Calculated properties

At the r²SCAN+D4 level, GeCl (R-3m) shows a formation energy per atom of -0.67 eV/atom.
According to Boltzmann equation in r²SCAN+rVV10, Hg2MgS3 (Imm2) has a ratio of coherence conductivity κ_c to total lattice thermal conductivity κ_L at 300 K (BTE with the r2SCAN functional) of 14.85 %, a ratio of largest to smallest principal lattice thermal conductivity at 300 K from the phonon Boltzmann equation at the r²SCAN level of 3.39, a κ_lat along the lowest-conductivity axis (T = 300 K, BTE, r²SCAN) of 0.48 W/m·K, a mean ratio of phonon line width to phonon frequency at 300 K (DFT-BTE, r2SCAN) of 6.85 % and a BTE-calculated mean phonon thermal conductivity κ_ph at 300 K using the r²SCAN functional of 0.92 W/m·K.
At the r2SCAN level, BiLa2O2 (I4/mmm) shows a photon-energy span of the optically clear window above the lowest-lying plasmon mode of 0.62 eV, a width of the hyperbolic energy window of 1.66 eV, a C*_ab of 29, a color coordinate L* of 45, a CIE a* of 27 and a CIE b* of -11.
At the r²SCAN+rVV10 level, AuMgCuSiTe4 (I-4) shows a r2SCAN-BTE phonon thermal conductivity at 300 K, maximised over all directions of 0.63 W/m·K.
At the r²SCAN's bands fitted to HSE06's (with spin-orbit coupling) level, Sc2SeS2 (Immm) shows a HSE06+SOC band gap of the bands used of 2.09 eV.
According to r²SCAN+rVV10, In2Se2S (I41md) has a formation energy per atom of -0.62 eV/atom.
At the PBE0 level, Y2Te4O11 (C2/c) shows a net magnetization of 0.00 Bohr magnetons per atom.
According to Boltzmann equation in r²SCAN, chalcopyrite ZnSiAs2 has a ratio of coherence conductivity κ_c to total lattice thermal conductivity κ_L at 300 K (BTE with the r2SCAN functional) of 0.71 %, a ratio of largest to smallest principal lattice thermal conductivity at 300 K from the phonon Boltzmann equation at the r²SCAN level of 1.08, a κ_lat along the lowest-conductivity axis (T = 300 K, BTE, r²SCAN) of 20.80 W/m·K, a mean ratio of phonon line width to phonon frequency at 300 K (DFT-BTE, r2SCAN) of 0.46 % and a mean phonon thermal conductivity at 300 K calculated with the r2SCAN functional of 21.98 W/m·K. In the lab, it shows a thermal conductivity of 0.14 W/(cm K) (300 K).